Formula, Space group, Case, Method, Computed band gap E_g [eV]
TaNiCo, P63/mmc, in the TaIrCo lattice, DFT-r2SCAN, 0.00
Ru2AuAl3, P4/mmm, -, rMS-RPBEl, 0.00